Calculated properties

| formula | symmetry | system | method | averaged surface energy E_surf [J m-2] | isotropic part of the mean tensile surface stress [N/m] |
|---|---|---|---|---|---|
| Ni3Te2Se4 | C2/m | (201) surface, ending in Te over Ni and, on the other side, ending in Se over Se | r²SCAN | 0.35 | 1.6 |
| TaNi4Pd | #216 | (100) surface, outermost layer Pd, subsurface 2 Ni and, on the other side, outermost layer 2 Ni, subsurface Ta | r²SCAN | 2.65 | 2.6 |
| GdAgGe | #189 | (11-21) surface, outermost layer AgGe, subsurface Gd and, on the other side, outermost layer 2 Ge, subsurface 2 Gd | r²SCAN | 1.18 | 0.9 |
| ordered Mg0.125Zn0.875O | #156 | (11-20) surface, outermost layer Zn4O4, subsurface MgZn3O4 and, on the other side, outermost layer MgZn3O4, subsurface Zn4O4 | r²SCAN | 1.21 | -0.6 |
| LiAlSi | F-43m | (311) surface, ending in half a plane of Si over Al and, on the other side, ending in half a plane of Si over Li | r²SCAN | 1.31 | 1.0 |
| LaNi2P2 | #139 | (001) surface, outermost layer La, subsurface P and, on the other side, outermost layer P, subsurface 2 Ni | r²SCAN | 1.30 | -0.3 |
| half-Heusler MgCuSb | F-43m | (111) surface, ending in half a plane of Mg over Sb and, on the other side, ending in half a plane of Mg over Cu | r²SCAN | 0.99 | 0.0 |
| Ba3Ru2IrO9 | #166 | (10-11) surface, outermost layer Ba, subsurface O and, on the other side, outermost layer BaO, subsurface Ba | r²SCAN | 0.84 | 0.4 |